θ-CuAl$_{2}$ (101)[010] symmetric tilt grain boundary with Ti replacing Cu, solute concentration per unit boundary area: 1.08 nm⁻² by DFT (r2SCAN) (remark: not checked against measurements; a lower structure of the clean boundary exists) → segregation energy from the same sort of site in bulk CuAl2 (negative if bound) (most stable site) -0.43 eV